DFT results

Compound  Space group  Method  Theoretical Eg^dir [eV]
K2Ca(CO3)2  R-3m  r2SCAN  5.14
InSeCl  Pmmn  HSE06  1.63